Calculated properties

Task: estimate the LC-ωPBE-D3(BJ)/SMD//B3LYP-D4 result for the aqueous reaction HF + Si(OH)2(OSiH3)(CH2NH2) → SiF(OH)2(CH2NH2) + SiH3(OH) (undissociated molecules at 1 mol/L in pure water, no explicit solvent) (remark: checked against only a few measurements; the continuum hydrates HF too weakly).
Answer: free-energy change ΔG from reactants to products at 25 °C -28.0 kJ mol⁻¹

Q: What does PBE0-D3(BJ)/SMD//B3LYP-D4 give for the reaction of HF with SiF$_3$(NHSiF$_3$) in water to give SiF$_4$ and SiF$_3$(NH$_2$) (purely implicit solvation in pure water, undissociated molecules at 1 M) (remark: checked against only a few measurements; the continuum hydrates HF too weakly)?
A: The free-energy change ΔG from reactants to products at 25 °C is -61.0 kJ mol⁻¹.

Q: What does DLPNO-CCSD(T)/CBS//B3LYP-D4 plus ωB97M-V/SMD solvation give for the conversion of H$_2$O$_2$ + Si(OH)$_3$(OGe(OH)$_3$) to Si(OH)$_3$(OOH) + Ge(OH)$_4$ in water (purely implicit solvation in pure water, undissociated molecules at 1 M) (remark: checked against only a few measurements)?
A: The free-energy change ΔG from reactants to products at 25 °C is 18.5 kJ mol⁻¹.

Task: estimate the r²SCAN-D4/SMD//B3LYP-D4 result for the solution-phase reaction H$_3$PO$_4$ + Si(OH)$_3$(OIn(OH)$_2$(H$_2$O)) = P(O)(OH)$_2$(OIn(OH)$_2$(H$_2$O)) + Si(OH)$_4$ (forward direction, solvent: water) (purely implicit solvation in pure water, undissociated molecules at 1 M) (remark: checked against only a few measurements).
Answer: free-energy change ΔG from reactants to products at 25 °C -33.1 kJ mol⁻¹